First-principles data

## amorphous InGaZnO4 of low density (4.75 g/cm³), O atom (bonded to 2 In and 1 Zn; 3.38 Å from the defect) at an O vacancy holding one H (charge +1; as H on metal; the missing O was bonded to 2 Ga and 1 Zn; nearest metals Zn at 2.0 Å, Ga at 2.5 Å, Ga at 3.3 Å, In at 3.6 Å and In at 3.7 Å)
LAK on r2SCAN geometries results
remark: such values missed their lab check; a learned potential made the glass; includes a lasting rearrangement of the glass
¹⁷O NMR quadrupolar coupling parameter C_Q: 4.59 MHz